First-principles data

formula  symmetry  system  functional  result
LiAgClBr  P4/mmm  +2.4% biaxial strain in the (100) plane, other dimensions held  PBE0@PBE  calculated band gap 3.38 eV
Cd5SeTe4  R3m  -  PET-OMat-S (machine-learned potential)  C44 11.70 GPa; ν (Hill average) 0.333; isotropic aggregate V_P 3.147 km s⁻¹; transverse elastic wave velocity in the polycrystal 1.574 km s⁻¹; θ_D^el 160.6 K